Cs<sub>2</sub>U(BO<sub>3</sub>)<sub>2</sub> (space group R-3m, no. 166) | HSE06 | theoretical E<sub>g</sub>^dir 3.12 eV